Simulation summary

| Formula | System | Method | Remark | In 3d core-level shift (CLS) from the mean In binding energy in the pristine film [eV] |
|---|---|---|---|---|
| a-InGaZnO₄ | In atom (neighbours O at 2.03, 2.10, 2.13, 2.13 and 2.30 Å; nearest metal Ga at 2.89 Å; 2.46 Å from the defect) at interstitial H (charge +1; as a hydroxyl; nearest metals In at 2.5 Å, Ga at 2.5 Å, Zn at 2.5 Å, In at 2.5 Å and In at 3.0 Å) | LAK ΔSCF on r2SCAN geometries | not checked against measurements; a learned potential made the glass; without the cell's charged background, about 0.2 eV higher per unit of positive charge | 0.24 |